BaMg2Te3 in P-4m2, #115
functional: DFT (r2SCAN)
formation energy: -1.3 eV/atom

germanium oxide in C2/m, #12, (20-1) face
functional: DFT (r2SCAN)
ionization energy: 8.9 eV

CrMnAsF in Pmmn, #59
functional: r2SCAN+rVV10
volume: 15 Å³/atom

CsCuTeS3 in P213, #198
functional: r2SCAN+rVV10
volume: 31 Å³/atom

AlSi in P2/c, #13
functional: DFT (r2SCAN)
formation energy: 0.1 eV/atom

IrCuSi2 in C2/c, #15
functional: DFT (r2SCAN)
calculated band gap: 0.0 eV

LaMoN3 in P31c, #159
functional: DFT (r2SCAN)
formation energy: -1.0 eV/atom

PtHfIrO6 in P21/c, #14
functional: DFT (r2SCAN)
remark: the magnetic order is undecided
largest atomic moment: 0.17 μB
magnetisation: 0.00 T
size of the spin polarisation at Fermi level: 0.00 %
lead of parallel spins over the best other order: -3.6 meV per magnetic atom

cobalt(III) oxyhydroxide in R3m, #160, (11-20) face, spin-paired calculation
functional: r2SCAN+rVV10
surface energy: 2.5 J/m2

Sr2TmRuO6 in P21/c
functional: DFT (r2SCAN)
bulk modulus: 157 GPa

Fe6Ni2N in P4/mmm, #123, double counting: fixed, bands: r2scan, kelvin: 600
functional: r2SCAN+DMFT at 600 K with a fixed double counting
magnetic ions' share of the states at the poorer edge of the gap by DMFT, taken as 0 if there is no gap or a wide band sets it: 0.00 %
mean lasting moment of the Fe atoms by DMFT: 1.82 μB

Cs2AuI in Fm-3m, #225, (331) face
functional: DFT (r2SCAN)
surface energy: 0.2 J/m2